H diffusing along the (10-13)[1-210] STGB of hcp Ru | r2SCAN meta-GGA (remark: this method missed its lab check) | substitutional H energy relative to the most stable H site there 1.77 eV | ΔE(H_i) relative to the most stable H state there 0.00 eV